First-principles data

compound & space group & case & theory & remark & result \\
\hline
indium phosphide (InP) & F-43m & indium recoil atom, 14.3 eV PKA bonded to 4 P, 144-atom supercell, 0 K, recoil along [0.34 0.92 -1], 49° from the direction to a bonded neighbor, impact parameter 1.0 Å relative to the In atom 4.0 Å ahead, single trajectory & r2SCAN molecular dynamics & - & PE at 7.5 fs, referenced to the perfect lattice 0.47 eV; PE at 9.83 fs, referenced to the perfect lattice 0.76 eV; PE at 14.58 fs, referenced to the perfect lattice 1.39 eV; PE at 21.98 fs, referenced to the perfect lattice 2.20 eV; PE at 35.14 fs, referenced to the perfect lattice 3.42 eV; PE at 49.75 fs, referenced to the perfect lattice 5.81 eV \\
tungsten disulfide (WS2) & - & tungsten recoil atom, 2H, bonded to 6 S, 150-atom periodic cell, 0 K, lattice optimised with r2SCAN+rVV10, four-index PKA direction [0.69 0.31 -1 -0.51], 31° from the closest bond, path 1.2 Å from the S atom lying 2.1 Å ahead, ER = 17.2 eV (single run) & RPBE on r2SCAN geometries & not checked against measurements & maximum potential energy along the trajectory relative to the perfect crystal 14.11 eV \\
GaN & P63mc & recoiling N atom, wurtzite structure, bonded to 4 Ga, 192-atom cell at 0 K, kicked along [0.19 0.81 -1 0.17], 14° from pointing at a bonded neighbour, on a line that passes 0.5 Å from the Ga atom 1.9 Å ahead, one trajectory after a recoil of 20.6 eV & DFT-r2SCAN & not checked against measurements & maximum potential energy along the trajectory relative to the perfect crystal 17.38 eV \\
IGZO (InGaZnO4) & - & oxygen recoil atom, layered Ga/Zn-ordered structure (b < a < c), PKA bonded to 1 Ga and 3 In, 182-atom supercell at 0 K, recoil along [1 -0.25 -0.31], 65° from aiming at a bonded neighbour, passing 0.7 Å from the O atom 4.5 Å ahead, one trajectory after a 13.1 eV recoil & HSE06 on r2SCAN geometries & not checked against measurements; may be off, as a trajectory didn't conserve energy well; may depend on the k-points and the cell's size & maximum potential energy along the trajectory relative to the perfect crystal 10.79 eV \\
boron nitride (BN) & F-43m & nitrogen recoil atom, E_PKA = 35.7 eV, one run, T = 0 K, 184 atoms, CN = 4 (B), initial velocity along [-0.2 -1 -0.57], 29° off the PKA→bonded neighbor vector, impact parameter b = 0.8 Å to B 1.4 Å ahead & PBEsol on r2SCAN geometries & not checked against measurements & maximum potential energy along the trajectory relative to the perfect crystal 27.95 eV \\
tungsten diselenide (WSe2) & - & tungsten recoil atom, 2H stacking, CN = 6 (Se), N = 150 atoms, T = 0 K, lattice from r2SCAN+rVV10, recoil tilted ~3° from [0001], 48° from the vector to a bonded atom, impact parameter b = 0.2 Å for the Se 4.9 Å downrange, E_PKA = 17.2 eV, single run & r2SCAN molecular dynamics & - & PE at 97.23 fs, referenced to the perfect lattice 13.33 eV; PE at 141.22 fs, referenced to the perfect lattice 11.84 eV; PE at 211.38 fs, referenced to the perfect lattice 12.81 eV; PE at 316.38 fs, referenced to the perfect lattice 12.09 eV; PE at 473.88 fs, referenced to the perfect lattice 11.60 eV \\